Simulation summary

- N_O with added H near the a-HfO₂/a-InGa₃Zn₂O₈ interface, depth in a-InGa₃Zn₂O₈ = 6.4 Å, relative to interface 1: DFT-r2SCAN (remark: one site in one model; the passivant doesn't stay bonded at the defect; not checked against measurements) H dissociation energy to interstitial H 4.9 Å into a-InGa₃Zn₂O₈, E_F at mid-gap of a-InGa₃Zn₂O₈ 0.62 eV, E_b (positive if bound) vs. interstitial H 4.9 Å into amorphous InGa₃Zn₂O₈, E_F at the conduction band minimum of amorphous InGa₃Zn₂O₈ 0.74 eV
- gas-phase ion-pair dissociation e⁻ + CF₃OCF=CF₂ → CF₂OCFCF₂⁺ + F⁻ + e⁻, parent molecule: perfluoro(methyl vinyl ether): ωB97M-V//ωB97X-D3(BJ) (remark: not checked against measurements) minimum energy thermochemically required for the reaction at 0 K 10.07 eV
- otherwise H-covered Si(001)-2×1, band of the rock of SiH3 bonded to Ge (2 modes per cell) at the reacting site after the step SiH4(g) → SiH3* + H* (at the two atoms of one dimer (bare Ge and bare Ge)), 2.4 nm² cell: r²SCAN+rVV10 (remark: the product may have lower forms) intensity-weighted ⟨ν̃_harm⟩ 507 cm-1, harmonic vibrational frequency upon H-to-D isotopic substitution 379 cm-1
- SiBrCH₃/W(110) adsorption system: rev-vdW-DF2 (remark: some starts fell apart, so it may be short-lived) shortest interfacial Br–W bond, adsorbate Br to surface W 2.71 angstrom, maximum C-H bond length within the adsorbate 1.14 angstrom, intramolecular C–Si bond length of the adsorbed species 1.88 angstrom, intramolecular Si–Br bond length of the adsorbed species 2.38 angstrom
- 4H-carborundum, O_C–N_C pair, 4H polytype, charge 0, spin 1/2, on the hexagonal site of C and the quasi-cubic site of C, about Cs symmetry, nucleus: Si with 4 C at 1.87 to 1.90 Å, 3.1 Å from the atom with the most spin, mean of 2 alike: DD-PBE0 on HSE06 geometries (remark: this charge is never the stable one; the isotropic part lacks core polarization) ²⁹Si isotropic hf coupling (A_xx + A_yy + A_zz)/3 -39.7 MHz, anisotropic ²⁹Si hyperfine constant b (A∥ = a + 2b) -0.68 MHz
- dissociation of MoHF₄ into MoF₄ and H in the gas phase: CCSD(T)//ωB97X-D3(BJ) (remark: not checked against measurements) 0 K bond dissociation energy 1.81 eV
- amorphous InGaZnO4 of low density (5.24 g/cm³), O atom (neighbours Ga at 1.85 Å (which has 3 O), In at 2.05 Å (5 O), In at 2.15 Å (5 O); 2.79 Å from the defect) at an O vacancy (charge +1; the missing O was bonded to 1 Ga and 3 Zn; nearest metals Ga at 1.8 Å, Zn at 2.5 Å, Zn at 2.5 Å, Zn at 2.7 Å and Zn at 3.7 Å): HSE06 on r²SCAN geometries (remark: a learned potential made the glass; this form is never the stable one in HSE06) s contribution to the local spin moment in the PAW sphere 0.008 electrons, p contribution to the atom's net spin in its projector augmented-wave (PAW) sphere 0.063 electrons
- am-In₂O₃, In atom (bonded to 5 O; 2.58 Å from the defect) at interstitial H (charge +1; as a hydroxyl; nearest metals In at 2.6 Å, In at 2.6 Å, In at 2.9 Å, In at 3.0 Å and In at 3.2 Å): LAK on r²SCAN geometries (remark: such values missed their lab check, which had only other elements; a learned potential made the glass) indium-115 quadrupolar coupling C_Q 162 MHz
- gas-phase reaction Co(acac)2 → Co(acac)(CH3) + CH3C(O)CHCO, acac: acetylacetonate: ωB97M-V//PBE0-D3(BJ) (remark: not checked against measurements) heat of reaction, ΔH, at 298 K 302.0 kJ mol⁻¹
- Ge-substituted Hf₀.₅Zr₀.₅O₂ with the tetragonal P42/nmc structure and an Ge cation fraction of 6.25%, polar-phase (001) in-plane lattice, ε_∥ = -3%, this phase in its lowest-energy epitaxial orientation, single quasirandom Hf₁₅Zr₁₅Ge₂O₆₄ supercell: r²SCAN+rVV10 (remark: not checked against measurements; the tetragonal cell is distorted, and is tetragonal only on average) tr(ε_∞)/3 4.81
- free-standing α-Ga₂O₃(11-20) slab (corundum, R-3c) with 4 cation layers, orientation given in the axes of a 5.0 × 5.0 × 13.4 Å cell, both faces clean: one-shot HSE06 on r²SCAN+rVV10 orbitals and geometries (remark: this method missed its lab check; it may have no barrier to the lower form; only metastable; the k-mesh can miss a band edge) ionisation potential from the bulk valence band maximum at the higher-vacuum-level face 9.42 eV, E_vac − E_VBM(bulk) on the side with the lower vacuum level 9.13 eV
- the aqueous reaction SiF2(OSiH3)2 + H2O2 → SiF2(OOH)(OSiH3) + SiH3(OH), undissociated molecules at 1 mol/L in pure water, no explicit solvent: r²SCAN-D4/SMD//B3LYP-D4 (remark: checked against only a few measurements) ΔG_rxn at 25 °C 38.9 kJ mol⁻¹
- amorphous In-Ga-Zn oxide (In:Ga:Zn = 4:2:3), O atom (bonded to 1 In, 1 Ga and 1 Zn at 1.83 to 2.16 Å), defect-free, quenched sample 3: HSE06 on r²SCAN geometries (remark: such values missed their lab check; a learned potential made the glass) ¹⁷O QCC (C_Q) 3.01 MHz
- Hf₀.₅Zr₀.₅O₂:La (Pca2₁, 6.25% cation-site substitution, 1.56% of O sites vacant for charge balance), Hf₁₅Zr₁₅La₂O₆₃ SQS (one configuration), (001) film strained biaxially by 0%, collective polarization reversal, anions crossing the cation planes, Pbcm-mediated: DFT-r2SCAN (remark: not checked against measurements) energy barrier for polarization reversal 150.2 meV per formula unit, ΔE between final and initial polarization states, E_final − E_initial, with dopants kept on their original sites 5.8 meV per formula unit, c-axis spontaneous polarization, half the polarization change on switching 67.0 μC cm⁻²
- H₃PO₄-assisted hydrolysis of the Si–N bond in the silicon oxynitride cluster model Si(OSiH₃)(NH₂)₂-NHSiH₃ in aqueous solution, 3 additional explicit water molecules, 1 M etchant, associative mechanism: PBE0-D3(BJ)/SMD//B3LYP-D4 (remark: this method missed its lab check) ΔG(separated reactants → adduct Int4) at 25 °C -46.2 kJ mol⁻¹, relative Gibbs energy of transition state 5 (Si–O scission, 25 °C, separated reactants = 0) -19.5 kJ mol⁻¹, Gibbs free energy at 25 °C of adduct intermediate Int5 referenced to the infinitely separated reactants -49.4 kJ mol⁻¹, Gibbs energy of the sixth transition state relative to the separated reactants (2 H transfers, 25 °C) -16.7 kJ/mol, Gibbs free energy of intermediate 6 (adduct) relative to the separated reactants at 25 °C -19.0 kJ mol⁻¹, Gibbs energy of the seventh transition state relative to the separated reactants (H transfer, 25 °C) -16.3 kJ/mol
- hydroxylated cubic bixbyite Y₂O₃(111) with 3.1 bridging OH groups per nm², reaction OH* + EtSH → SEt* + H2O (surface group's replacement), in-plane supercell area 1.94 nm²: rev-vdW-DF2//r²SCAN+rVV10 (remark: not checked against measurements) binding energy before reaction (negative if bound) -0.74 eV
- gaseous OsOF2, name: difluorooxoosmium: binary-encounter-Bethe (BEB) theory on Hartree-Fock orbitals with an ωB97M-V threshold (remark: not checked against measurements; Hartree-Fock's electronic state may differ from DFT's) Maxwellian electron-impact ionization rate coefficient at T_e = 2 eV 1e-16 m³/s, Maxwellian electron-impact ionization rate coefficient at T_e = 3 eV 8.6e-16 m³/s, Maxwellian electron-impact ionization rate coefficient at T_e = 5 eV 6.2e-15 m³/s, Maxwellian electron-impact ionization rate coefficient at T_e = 10 eV 3.8e-14 m³/s
- In-site Ti near the a-HfO₂/a-In₃GaZn₂O₈ interface, depth in a-In₃GaZn₂O₈ = 3.1 Å, relative to interface 1: DFT-HSE06 (remark: one site in one model; shallow levels aren't counted) equilibrium charge state over the entire bandgap of amorphous In₃GaZn₂O₈ 1 e
- gaseous ZrCl3(NMe2), name: trichloro(dimethylamido)zirconium: B2GP-PLYP-D3(BJ)//ωB97X-D3(BJ) (remark: not checked against measurements) vertical IE 9.26 eV, vertical electron affinity 0.30 eV, AEA 0.92 eV, E(neutral) − E(anion) at the anion's equilibrium geometry 1.52 eV
- the reaction COH* → CO* + H* on Ni-terminated δ-Ni2Si(100) (axes b < a < c): rev-vdW-DF2 (remark: not checked against measurements) Δ_rE for separately adsorbed species -1.57 eV
- a shorted capacitor of wurtzite AlN (0001) between Pt(111) electrodes, 10 cation planes thick, fcc Pt strained to fit the film, abrupt single-domain model: PBEsol on r²SCAN+rVV10 geometries (remark: the same calculation in HSE06 missed its lab check; an electrode reconstructed) φ_Bn at the interface where P points from the electrode into the film 2.96 eV, electron Schottky barrier height with polarization pointing toward the interface 2.99 eV, hole injection barrier at the electrode from which the polarization points away 1.26 eV, φ_Bp at the interface where P points from the film into the electrode 1.24 eV
- a free-standing (001) film of 4 cation layers cut from polar orthorhombic (Pca21) ZrO2, polar axis c, with 2 × (O replaced by 2 F) on each face per 27 Å² cell, faces named by its polarization as cut: PBEsol on r²SCAN+rVV10 geometries (remark: not checked against measurements; the film left that phase as it relaxed, and what it became depends on the search; rough, as the bare film leaves this phase) reaction energy ΔE_r of the pristine film with HF, releasing H₂O, per O replaced by 2 F (negative if favourable) -2.311 eV
- a shorted capacitor of polar (Pca21) ZrO2 (001) between B-ended ZrB2(0001) electrodes, 8 cation planes thick, AlB2-type ZrB2 strained to fit the film, abrupt single-domain model, polarization counted from cubic fluorite, at the interface that the polarization points toward: r²SCAN+rVV10 (remark: not checked against measurements; the film reconstructed here) vertical distance between the outermost film cations and the electrode's surface plane 2.27 angstrom, corrugation of the electrode plane nearest the film 0.49 angstrom, QTAIM charge per unit area on the closer half of the electrode -0.62 e/nm², average atoms-in-molecules (AIM) charge q(O) of the film's outermost oxygen -1.39 e, signed distance from the film's outermost cation plane to its outermost oxygen atom (outward positive) 1.12 angstrom
- gas-phase reaction HfCp2F2 → HfCp2F + F: PBE0-D3(BJ) (remark: not checked against measurements) bond dissociation enthalpy (BDE) at 298 K 586.8 kJ mol⁻¹, ΔS_rxn at 298 K and 1 bar 144 J/(mol K)